Simulation summary

crystal & space group & case & functional & remark & result \\
\hline
hafnium oxide (HfO2) & - & migration of the Li interstitial, polar orthorhombic, 1+ charge state & DFT (r2SCAN) & this method missed its lab check & Em along [0 0 1] 1.15 eV \\
zinc manganese tantalum oxide Zn2MnTa2O8 & #15 & vacancy-mediated Zn self-diffusion, ion charge: 2, path: the easiest & r²SCAN+U on a learned potential's paths & - & migration energy barrier 0.72 eV \\
gallium arsenide (GaAs) & - & migration of the Al interstitial, 1+ charge state & RPA+ on r²SCAN's orbitals & - & migration barrier in all three dimensions 1.42 eV \\
gallium oxide (Ga2O3) & #12 & migration of the C interstitial, β-phase, 4+ charge state & hybrid DFT (HSE06) & - & Em along [0 1 0] 1.45 eV \\
nickel (Ni) & - & V_Ni-mediated Ru_Ni diffusion & DFT (r2SCAN) & - & energy barrier for three-dimensional migration 1.33 eV; maximum saddle-point energy of jumps in which the solute moves 1.33 eV; activation energy of diffusion 2.79 eV; energy required to form a vacancy 1.52 eV; solute-vacancy binding energy (positive when binding is favorable) 0.06 eV \\
barium phosphide Ba5P4 & #64 & vacancy-mediated Ba self-diffusion, ion charge: 2, path: the easiest & HSE06 on a learned potential's paths & - & migration energy barrier 0.70 eV \\
zinc telluride (ZnTe) & - & migration of the La interstitial, 3+ charge state & hybrid DFT (HSE06) & The r2SCAN search in the smaller supercell gave a path whose top lies 0.3 eV above this path's highest saddle in that same cell & energy barrier for three-dimensional migration 0.64 eV \\
yttrium oxide (Y2O3) & - & migration of the B interstitial, bixbyite, 3+ charge state & RPA+ on HSE06's orbitals & this method missed its lab check & migration barrier in all three dimensions 2.31 eV \\
hafnium silicate (HfSiO4) & #141 & migration of the B interstitial, zircon-type, 1- charge state & DFT (r2SCAN) & - & Em along [0 1 0] 1.32 eV; upper-bound migration barrier for 3D percolation 1.39 eV \\
titanium dioxide (TiO2) & - & migration of the B interstitial, rutile, 3+ charge state & DFT (r2SCAN) & this method missed its lab check & Em along [0 0 1] 0.67 eV \\
KZnP & P63/mmc & K migration by the vacancy mechanism, charge: 1, path: the easiest & r²SCAN on a learned potential's paths & - & migration energy barrier 0.70 eV \\
ZrO2 & - & N migration by the interstitial mechanism, monoclinic, charge +3 & RPA+ on HSE06's orbitals & this method missed its lab check & migration energy within the (1 0 0) plane 1.78 eV \\
silica (SiO2) & - & migration of the Cr interstitial, α-quartz, neutral charge state, unpaired electrons: 4 & CCSD(T) embedded in RPA+ & r2SCAN's value in the smaller cell, where this and the later corrections are taken, differs from the larger cell's by 0.24 eV; this method missed its lab check & Em along [0 0 1] 1.07 eV \\
InP & - & Cl migration by the interstitial mechanism, zinc-blende, charge +1 & hybrid DFT (HSE06) & not checked against measurements & migration barrier in all three dimensions 1.27 eV \\
molybdenum disulfide (MoS2) & - & migration of the Ru interstitial, bulk 2H, neutral charge state & RPA+ on HSE06's orbitals & At the highest saddle the closed shell isn't the lowest electronic state; If the spin changes on the way, to 2 unpaired electrons, the barrier in r2SCAN could be as low as 0.87 eV; If the spin changes on the way, to 2 unpaired electrons, the barrier in HSE06 could be as low as 0.78 eV; The program warned of gap_may_close; this method missed its lab check & migration energy within the (0 0 1) plane 1.11 eV \\
zirconium silicate (ZrSiO4) & #141 & migration of the Br interstitial, zircon-type, 1+ charge state & hybrid DFT (HSE06) & - & Em along [0 0 1] 0.30 eV \\
magnesium oxide (MgO) & - & migration of the Cl interstitial, 1+ charge state & hybrid DFT (HSE06) & this method missed its lab check & migration barrier in all three dimensions 2.22 eV \\
strontium zirconium oxide Sr6ZrO8 & #225 & migration of the Sr interstitial, ion charge: 2, path: the easiest & r²SCAN on a learned potential's paths & - & migration energy barrier 2.94 eV \\
lanthanum oxide (La2O3) & - & migration of the H interstitial, hexagonal, 1+ charge state & hybrid DFT (HSE06) & this method missed its lab check & migration energy within the (0 0 1) plane 0.51 eV \\
GaP & - & Si migration by the interstitial mechanism, zinc-blende, charge 0 & RPA+ on r²SCAN's orbitals & - & migration barrier in all three dimensions 1.01 eV \\
ordered In0.5Ga0.5As & #115 & migration of the Cl interstitial, ordered zinc-blende, 1- charge state & DFT (r2SCAN) & The lowest form's or the saddle's largest moves, in the smaller cell and then in HSE06, add up to over 0.8 Å, so HSE06's value is less sure & migration barrier within the (0 0 1) plane 0.49 eV; upper-bound migration barrier for 3D percolation 0.96 eV \\
ordered Hf0.5Zr0.5O2 & #7 & migration of the Cu interstitial, ordered ferroelectric, 1+ charge state & DFT (r2SCAN) & - & Em along [1 0 0] 1.08 eV; upper limit on E_mig for (0 1 0) in-plane diffusion 1.59 eV; upper-bound migration barrier for 3D percolation 2.60 eV \\
boron nitride (BN) & - & migration of the Be interstitial, zinc-blende, 2+ charge state & RPA+ on r²SCAN's orbitals & this method missed its lab check & migration barrier in all three dimensions 1.97 eV \\
silicon carbide (SiC) & #186 & migration of the Fe interstitial, 4H, neutral charge state, unpaired electrons: 2 & hybrid DFT (HSE06) & - & migration barrier within the (0 0 1) plane 1.99 eV \\